Computed values

| formula | space group | system | theory | energy of formation of the defect with the Fermi energy at the gap centre, in the growth limit that favours it [eV] | interstitial formation energy at mid-gap (elemental reference) [eV] |
|---|---|---|---|---|---|
| Bi12GeO20 | I23 | interstitial Zn | the study of a defect (r2SCAN, against HSE06's band edges) | 1.56 | 0.46 |
| InGeSe$_3$ | P$\bar{3}$1m | carbon interstitial | the study of a defect (r2SCAN+rVV10, against HSE06's band edges) | 3.71 | 3.71 |